{"compound": "ZnSe (F-43m) with I on 6.25% of the Se sites (1.4×10²¹ cm⁻³)", "system": "periodic array of neutral dopants, at the undoped r2SCAN lattice, no spin-orbit coupling", "method": "r²SCAN", "remark": "the same calculation in HSE06 missed its lab check; the sampled k-points may miss some valleys", "rise of the absorption edge (undoped host with as many electrons in jellium) [eV]": 1.451, "optical effective mass (undoped host with as many electrons in jellium) [m_e]": 0.407, "unscreened plasma energy (undoped host with as many electrons in jellium) [eV]": 2.16}
{"compound": "diamond-cubic Ge", "space_group": "Fd-3m", "system": "Cr on Ge's site, at the measured lattice, charge -1, spin 3/2, about C3v symmetry, nucleus: Ge with 4 Ge at 2.42 to 2.45 Å, 4.12 Å from the atom with the most spin, mean of 3 alike", "method": "HSE", "remark": "may be spin-contaminated; sensitive to the k-mesh", "net spin on the atom (in its Voronoi cell) [electrons]": 0.010, "net s spin on the atom (in its PAW sphere) [electrons]": 0.006, "net p spin on the atom (in its PAW sphere) [electrons]": 0.006, "net d spin on the atom (in its PAW sphere) [electrons]": -0.001}
{"compound": "amorphous gallium-zinc oxide (1:2 Ga:Zn)", "system": "Ga atom (neighbours O at 1.90, 1.91, 1.97 and 2.08 Å; H at 1.59 Å; nearest metal Ga at 2.90 Å; 1.59 Å from the defect) at an O vacancy holding two H (charge +2; as one H on metal and a hydroxyl; the missing O was bonded to 2 Ga and 1 Zn; nearest metals Ga at 1.9 Å, Ga at 1.9 Å, Ga at 2.9 Å, Zn at 3.0 Å and Zn at 3.3 Å)", "method": "LAK ΔSCF on r²SCAN geometries", "remark": "not checked against measurements; a learned potential made the glass; without the cell's charged background, about 0.2 eV higher per unit of positive charge", "core-level Ga 2p binding-energy shift (relative to its element's mean in the defect-free film) [eV]": 0.14}
{"compound": "isolated Ga atom on substrate-free 1H-WS2 single layer with a same-side S vacancy pair on nearest-neighbour sites of the upper face", "method": "HSE06+rVV10 on r²SCAN+rVV10 geometries", "remark": "the same calculation in r2SCAN+rVV10 missed its lab check", "binding energy (at its deepest site, against the free atom, positive if bound) [eV]": 2.49, "energy relative to the free atom (at the transition state for passing through) [eV]": 1.47, "energy relative to an adatom on the pristine sheet (at its deepest site) [eV]": -1.48, "energy relative to an adatom on the pristine sheet (at the transition state for passing through) [eV]": 2.47}
{"compound": "amorphous In-Ga oxide (In:Ga = 1:2)", "system": "O atom (bonded to 1 In and 2 Ga; 2.94 Å from the defect) at an O vacancy holding one H (charge +1; as H on metal; the missing O was bonded to 1 In and 2 Ga; nearest metals Ga at 1.9 Å, In at 2.3 Å, Ga at 2.5 Å, Ga at 2.8 Å and Ga at 3.5 Å)", "method": "r²SCAN", "remark": "such values missed their lab check; a learned potential made the glass", "quadrupole coupling C_Q of ¹⁷O [MHz]": 5.21, "field-gradient asymmetry η": 0.08}
{"compound": "gaseous AlMe2(SH)", "system": "name: dimethyl(sulfanyl)aluminium", "method": "binary-encounter-Bethe (BEB) theory on G0W0 levels//ωB97X-D3(BJ)", "remark": "this method missed its lab check", "peak total electron-impact ionization cross section [Å²]": 14.0}
{"compound": "Ni", "space_group": "Fm-3m", "system": "interstitial Br, ferromagnetic, under 1 bar each of HBr and H2, if no compound forms", "method": "r²SCAN on rescaled RPBE geometries", "remark": "not checked against measurements; the small cell strains the interstitial, raising its energy; this functional tends to overestimate metals' moments", "log10 of the solubility in Br atoms per host atom (100 °C)": -105.2, "log10 of the solubility in Br atoms per host atom (400 °C)": -60.4, "log10 of the solubility in Br atoms per host atom (800 °C)": -39.5}
{"compound": "monoclinic zirconium oxide", "system": "germanium-silicon pair (Ge_Zr–Si_Zr), +1 charge state, S = 1/2, symmetry close to C1", "method": "PBEsol on HSE06 geometries", "net spin on all the Ge atoms [electrons]": 0.00, "net spin on all the O atoms [electrons]": 1.01, "net spin on all the Si atoms [electrons]": 0.00, "net spin on all the Zr atoms [electrons]": -0.01}
{"compound": "(0001) surface of α-Al2O3, hydroxylated with 15.3 bridging OH per nm²", "system": "reaction O-SiH2(NEt2)* + H2O → O-SiH2(OH)* + HNEt2 (co-reactant's ligand exchange; following O-H* + SiH2(NEt2)2 → O-SiH2(NEt2)* + HNEt2; the grafted Si is bonded to one O of the surface), lateral cell size 1.37 nm²", "method": "RPBE//r²SCAN+rVV10", "remark": "not checked against measurements", "adsorption energy before reaction (negative if bound) [eV]": -0.21, "reaction energy (from the separated reactants to the separated products) [eV]": -0.85, "reaction energy (from the separated reactants to the separated products, at the best site found) [eV]": -0.93, "reaction energy (from the separated reactants to the adsorbed products, before desorption) [eV]": -0.49, "desorption energy of the gaseous product [eV]": -0.36}
{"compound": "a shorted capacitor of wurtzite Al0.67Sc0.33N (0001) between Ti-ended TiN(111) electrodes", "system": "8 cation planes thick, ordered alloy with zigzag chains of the rarer cation, rock-salt TiN strained to fit the film, abrupt single-domain model, polarized from bottom to top, with one N vacancy in the outermost layer at the top interface, one per 55 Å², neutral cell, planes counted from the interface that the polarization points away from", "method": "r²SCAN+rVV10", "remark": "not checked against measurements; the electrode is strained by up to 5.6%", "mean cation Bader charge in cation plane 7 [e]": 2.21, "mean cation Bader charge in cation plane 8 [e]": 1.39}
{"compound": "Ni2Al3", "space_group": "#164", "system": "interstitial sulfur diffusion, stable configuration: substitutional S on the Ni sublattice plus the ejected Ni atom", "method": "r²SCAN+rVV10 on rescaled r²SCAN geometries", "remark": "not checked against measurements; the lowest interstitial has a host atom off its site, which may take a high barrier to reach; in the undisturbed crystal it would dissolve less, bind to vacancies more strongly and perhaps move faster; reaching this path from the most stable site may cost more", "migration barrier for diffusion within the (001) plane (without zero-point energy) [eV]": 0.78, "migration barrier for diffusion within the (001) plane (with zero-point energy from r2SCAN) [eV]": 0.76}
{"compound": "cubic yttrium(III) oxide", "space_group": "#206", "system": "germanium-oxygen pair (Ge_Y–O_i), charge +2, C1 symmetry, further mode above the host's phonon bands: the only one, largest on an O with 1 Ge, 3 Y and 2 O as neighbours", "method": "r²SCAN", "harmonic wavenumber [cm-1]": 683}
{"compound": "amorphous In-Ga-Zn oxide (In:Ga:Zn = 1:3:2)", "system": "O atom (bonded to 1 In, 1 Ga and 1 Zn; 3.11 Å from the defect) at an O vacancy (charge 0; the missing O was bonded to 1 In, 1 Ga and 2 Zn; nearest metals In at 1.5 Å, Zn at 1.8 Å, Ga at 2.0 Å, Zn at 2.5 Å and Ga at 3.6 Å)", "method": "r²SCAN", "remark": "not checked against measurements; a learned potential made the glass; with the core hole its sign may differ", "initial-state O 1s binding-energy shift (relative to its element's mean in the defect-free film) [eV]": -0.67, "initial-state O 1s binding-energy shift (relative to the same atom without the defect) [eV]": 0.04}
{"compound": "4H-carborundum", "space_group": "#186", "system": "phosphorus-carbon pair (P_C–C_i), at the k site of the C sublattice, magnetization 0 μB (charge state +3) and 1 μB (charge state +2), metastable geometry in charge state +3", "method": "DD-r²SCAN", "remark": "it has rearranged away from the named sites; the pair isn't bound at some charges", "mass-weighted displacement ΔQ between the charge states (+3/+2) [amu^½ Å]": 3.89, "largest displacement of an atom between the charge states (+3/+2) [Å]": 0.83}
{"compound": "non-crystalline In–Ga–Zn oxide with [In]:[Ga]:[Zn] = 3:2:1", "system": "O atom (neighbours Ga at 1.81 Å (which has 4 O), In at 2.11 Å (5 O), In at 2.16 Å (6 O)), quenched structure 3, no defects", "method": "HSE06 ΔSCF on r²SCAN geometries", "remark": "not checked against measurements; a learned potential made the glass", "core-level O 1s binding-energy shift (relative to its element's mean in the defect-free film) [eV]": -0.08}
{"compound": "polar orthorhombic (Pca21) HfO2 with Gd on 6.25% of the cation sites and compensating vacancies on 1.56% of the O sites", "system": "(001) film at -2% biaxial strain, one quasi-random Hf30Gd2O63 cell, uniform polarization reversal through the tetragonal structure", "method": "r²SCAN+rVV10", "mean travel of the anions relative to the cations [Å]": 0.558, "effective charge of an anion over its travel [e]": -2.02}
{"compound": "C interstitial near the amorphous SiO2/amorphous InGaZnO4 interface", "system": "1.4 Å into the amorphous InGaZnO4 from interface 2, bonded to 1 Ga + 2 O at charge +2, bonded to 2 O + 1 Zn at charge 0, Fermi level at the VBM of amorphous InGaZnO4, against graphite", "method": "HISS", "remark": "one site in one model; includes a wider rearrangement of the stack; the defect moves or rebonds away from this site; not converged with the cell's size; not checked against measurements", "formation energy (charge 0) [eV]": 2.09}
{"compound": "gas-phase dissociative ionization e⁻ + SnCl3(hfac) → SnCl3⁺ + hfac + 2 e⁻", "system": "hfac: hexafluoroacetylacetonato", "method": "PBE0-D3(BJ)//ωB97X-D3(BJ)", "remark": "not checked against measurements", "thermochemical threshold energy at 0 K [eV]": 11.61}
{"compound": "t-phase Hf0.75Zr0.25O2 (P42/nmc) with 12.5% Sc (cation-site basis) and 3.12% compensating O vacancies (O-site basis)", "system": "relaxed lattice parameters and positions (zero stress), one Hf21Zr7Sc4O62 SQS, no configurational averaging", "method": "r²SCAN+rVV10", "mean Bader charge of Sc [e]": 2.12, "mean Bader charge of Hf [e]": 2.73, "mean Bader charge of Zr [e]": 2.70, "mean Bader charge of O [e]": -1.37}
{"compound": "α-cristobalite SiO2(101) surface with 4.9 single silanol groups/nm²", "system": "reaction O-B(OiPr)2* + H2O → O-B(OH)(OiPr)* + iPrOH (co-reactant's ligand exchange; following O-H* + B(OiPr)3 → O-B(OiPr)2* + iPrOH; the grafted B is bonded to one O of the surface), lateral cell size 1.63 nm²", "method": "r²SCAN+rVV10", "length of the new B-O bond in the product [Å]": 1.38, "length of the new H-O bond in the product [Å]": 0.97}
{"compound": "rutile (titanium(IV) oxide)", "system": "fluorine dopant on an oxygen site, total magnetic moment 0 μB for q = +1 and 1 μB for q = 0", "method": "HSE", "remark": "depends on the cell's size; from an extrapolated curve; such values missed their lab check", "relaxation energy (charge 0, from the geometry of charge +1) [eV]": 0.92, "Huang Rhys factor (charge 0, from the geometry of charge +1)": 26}
{"compound": "gas-phase ion-pair formation e⁻ + W(O)Et4 → W(O)Et3⁺ + C2H5⁻ + e⁻", "method": "PBE0-D3(BJ)//ωB97X-D3(BJ)", "remark": "not checked against measurements", "thermochemical threshold energy at 0 K [eV]": 8.24}
{"compound": "amorphous W39Si23N38 with one added Y atom", "system": "seeded in the largest open-volume sites and relaxed, site-averaged", "method": "RPBE on r²SCAN geometries", "remark": "not checked against measurements; a learned potential made the glass; an estimate, as the glass settled further at some sites; the glass settled further at some sites", "solution energy (against bulk Y) [eV]": -2.07}
{"compound": "NiAl (CsCl prototype), Σ5 (310)[001] symmetric tilt GB, Ta on Ni site", "system": "1 solute atom per 0.78 nm²", "method": "r²SCAN", "remark": "not checked against measurements; the host has moments that may be an artifact", "free-surface segregation energy from a substitutional site in bulk NiAl (negative if bound) (solute left where the cleavage finds it) [eV]": -0.77}